| crystal | space group | functional | ρ [g cm⁻³] | formation energy with respect to competing phases [meV atom⁻¹] | cohesion energy [eV/atom] |
|---|---|---|---|---|---|
| Rb2Mg(TeO3)2 | R-3m | r2SCAN+rVV10 | 4.77 | 21 | 4.10 |